According to PBEsol, Si: the Si(001) surface with 1 C, 1 O and 2 H added, structure ccf191 has an energy from the start of -0.03 eV.